DFT results

At the r2SCAN+rVV10 level, HBr-covered hexagonal La2O3(0001) (1.7 HBr per nm², starting from the bare surface) (1.20 nm² surface cell) (remark: from a provisional projection) shows a mean Br-La ICOHP for added bromine bonded to 3 La of -1.94 eV and an average covalent bond order ICOBI between Br and La for newly added Br bonded to 3 La of 0.34.